DFT results

DFT-PBEsol predicts that a sheet of MoO3 (+1% biaxial strain in its plane) has an energy relative to the unstrained cell of 1.456 meV/atom and a mean in-plane stress, positive in tension of 1.632 N/m.
PET-OMat-S (machine-learned potential) predicts that Li16TaNbP8O in R3 (+1% isotropic strain within the (0001) plane) has an energy relative to the unstrained cell of 0.798 meV/atom and a mean in-plane stress, positive in tension of 0.783 GPa.
DFT-PBE gives a sheet of CdZnCl4 (+2% biaxial strain in its plane) an energy relative to the unstrained cell of 3.406 meV/atom and a mean in-plane stress, positive in tension of 0.827 N/m.
PET-OMAD-S (machine-learned potential) predicts that Ga5AlP6 in C222 (+2.4% isotropic strain within the (001) plane) has an energy relative to the unstrained cell of 8.195 meV/atom and a mean in-plane stress, positive in tension of 2.678 GPa.